DFT results

IrAu2Zn5 (I4/mmm, no. 139), (100) slab, film thickness 6.0 Å | GGA-PBEsol | density of states within about 0.2 eV of the Fermi energy: 0.302 states/eV per atom
Rb2CaZn2S4 (C2/m, no. 12), (010) slab, film thickness 4.0 Å | GGA-PBEsol | IP: 4.50 eV
ordered Ba0.25Sr0.75O (Cmmm, no. 65), Y incorporated on the Ba sublattice, sublattice concentration 1/4 | HSE06 (remark: doubtful: it includes the strain energy of another functional's geometry) | substitution energy: -0.81 eV
In2SSe2, As substituting for Se (site 1 of 2) in a sheet, 1 in 8 | HISS (remark: doubtful) | IP: 6.43 eV